DFT results

CuZnW₂O₈ (space group P1̄) / an independent-particle absorption spectrum (r2SCAN+U) / photovoltaic efficiency limit for an absorber thickness of 100 nm 8.7 %